bare tetragonal SrTiO3(001), TiO2-ended, recoil ejection of Sr from the surface, kick along the outward normal to the Sr atom, which has 12 Sr-O bonds to the surface and lies 1.85 Å below the highest atom, 1.21 nm² cell at 0 K | r²SCAN molecular dynamics (remark: not checked against measurements; it probably has to squeeze past another atom) | recoil energy threshold: 21.2 eV | threshold recoil energy as a multiple of the removal energy without relaxation: 1.94